Compound	Space group	Case	Theory	Remark	Substitution energy [eV]
YScZn$_{6}$	P4/mmm	Ga incorporated on the Zn sublattice (next to 8 Zn), sublattice concentration 1/24	PET-MAD-S 1.6 (machine-learned potential)	-	0.02
wolframite-type GaTaO4	P2/c	Rh substituting for Ga, 1 in 4	r2SCAN meta-GGA	-	3.11
Sc$_{3}$C$_{2}$	R$\bar{3}$c	Hf incorporated on the Sc sublattice, sublattice concentration 1/18	SevenNet-l3i5 (machine-learned potential)	-	-0.48
In$_{3}$SbTe$_{6}$	P2$_{1}$/m	Se incorporated on the Te sublattice (site 1 of 6), sublattice concentration 1/24	HSE06+D3(BJ)	-	-0.39
W	Im$\bar{3}$m	substitutional Pb impurity, sublattice concentration 1/54	r2SCAN meta-GGA	doubtful	3.09
NaBeAs	P63/mmc	Sr substituting for Na, 1 in 8	PET-OMat-S (machine-learned potential)	-	-0.88
chalcopyrite CuGaS$_{2}$	-	Se incorporated on the S sublattice, sublattice concentration 1/16	HSE06 hybrid DFT	doubtful: it includes the strain energy of another functional's geometry	0.22
Ag2ClBr	I-42d	I substituting for Cl, 1 in 8	PET-OMat-S (machine-learned potential)	-	0.46
In$_{2}$BNP$_{2}$	P3m1	Ge incorporated on the B sublattice, sublattice concentration 1/4	optB88-vdW	doubtful: it includes the strain energy of another functional's geometry	0.21
3R-CuInO$_{2}$	-	Pt incorporated on the In sublattice, sublattice concentration 1/7	TPSS	doubtful: it includes the strain energy of another functional's geometry	3.79
α-quartz GeO$_{2}$	P3$_{1}$21	Mn incorporated on the Ge sublattice, sublattice concentration 1/9	DFT (PBEsol)	-	1.40
Mo$_{2}$V$_{2}$S$_{5}$Te$_{3}$	P3m1	I incorporated on the Te sublattice (site 1 of 3), sublattice concentration 1/9	r2SCAN meta-GGA	doubtful: it includes the strain energy of another functional's geometry	0.63
SnHgCu₂Te₄	I4̄2m, tetragonal	Si dopant on a Cu site, 1/8 substitution	r2SCAN meta-GGA	doubtful	2.45
FeCo$_{3}$Si$_{4}$	R3	Ga incorporated on the Si sublattice (next to 6 Co, 1 Fe and 6 Si), sublattice concentration 1/16	PET-OMat-S (machine-learned potential)	-	0.85
K$_{6}$CuSi$_{2}$O$_{8}$	P$\bar{1}$	P incorporated on the O sublattice (site 4 of 4), sublattice concentration 1/16	DFT (PBEsol)	doubtful: two programs disagree under PBEsol	5.53
SrY$_{2}$Al$_{9}$	R$\bar{3}$m	K incorporated on the Sr sublattice, sublattice concentration 1/4	SevenNet-0 (machine-learned potential)	-	1.39